Simulation summary

Rh6PtGa (#12) | r2SCAN | abs. cross section per particle volume (small sphere in water, 400–700 nm): 8.7 μm²/μm³ | abs. cross section per particle volume (small sphere in water, 700–1350 nm): 1.7 μm²/μm³